## ordered LiHgP0.5Sb0.5 [R3m]
SevenNet-0 (machine-learned potential) results
remark: doubtful: it relaxed to a cell whose proportions differ from the given one's by over 8%; without LO-TO splitting
ω_max(Γ): 283 cm^-1

## Sc6Sn2N [Fm-3m]
PET-OMAD-S (machine-learned potential) results
volume per atom: 19.4 A^3/atom